DFT results

antipolar orthorhombic (Pbca) HfO2 doped with 6.25 cat.% Er, charge-compensated by oxygen vacancies on 1.56% of the O sites, epitaxially strained to the (001) plane of the polar phase at 0% biaxial strain, in its own lowest-energy orientation, single Hf30Er2O63 SQS
functional: r²SCAN+rVV10
volume per cation site: 33.37 Å³
mean in-plane stress (positive if tensile): 1.0 GPa

amorphous In-Ga oxide (In:Ga = 1:5), O atom (bonded to 1 In and 2 Ga at 1.83 to 2.13 Å), defect-free, quenched sample 6
functional: HSE06 on r²SCAN geometries
remark: such values missed their lab check; a learned potential made the glass
quadrupole coupling C_Q of ¹⁷O: 6.29 MHz

a-Ir35Ta65, quenched from the melt
functional: PBEsol
remark: not fully relaxed; a learned potential made the glass
shortest distance from Ir to the nearest Ir: 2.53 Å
shortest distance from Ir to the nearest Ta: 2.42 Å
shortest distance from Ta to the nearest Ta: 2.55 Å

wurtzite AlN co-doped with Ca (16.7% of cation sites) and Zr (16.7% of cation sites), (0001) film, εxx = εyy = 0%, single SQS cell (Al32Ca8Zr8N48), lowest unconstrained switching pathway found, 48 f.u. switched
functional: HSE06 on r²SCAN+rVV10 geometries
remark: not checked against measurements
switching barrier: 25.6 meV per formula unit

Ag interstitial in hydrogenated amorphous silicon carbonitride (a-SiCN:H, 21 at.% H), charge 0 e, most stable site in each amorphous cell, cell-averaged
functional: r²SCAN
remark: this method missed its lab check; the glass is a bond-switching model; charge or spin leaves the guest in some cells; the guest binds to a flaw of the glass in some cells
distance from Ag to its nearest atom: 1.94 Å

β-Si3N4 (P63/m), C–Ge complex (CSi–GeSi), net spin moment: 0 μB for charge 0, 1 μB for charge -1, metastable defect configuration for charge 0
functional: HISS
remark: from an extrapolated curve; such barriers missed their lab check, and real ones can be far lower
classical capture barrier from the configuration-coordinate curves (electron capture at charge 0): 0.06 eV
Marcus capture barrier (electron capture at charge 0): 0.00 eV
Marcus capture barrier (hole capture at charge -1): 0.67 eV

gaseous HfC10H27N3Si in the saturated vapor over solid Hf2(C6H15NSi)2(NMe2)4 (C6H15NSi has SMILES CC(C)(C)[Si](C)(C)[N-2]), molecular solid, P21/c, 2 f.u. per primitive cell
functional: rev-vdW-DF2
remark: this method missed its lab check on differences between like compounds; melting and decomposition are ignored; this method overstates metal-organics' vapor pressures, on average over tenfold; this functional's sublimation energies depend on the pseudopotentials
mole fraction (at the temperature where the vapor pressure is 1 Torr): 1.4e-25

ZB GaAs, Zr incorporated on the Ga sublattice (ZrGa), charge 0, spin 1/2, about D2 symmetry, nucleus: Ga with 4 As at 2.45 Å, 8.03 Å from the atom with the most spin, mean of 4 alike
functional: PBEsol on HSE06 geometries
net spin on the atom (in its Voronoi cell): 0.002 electrons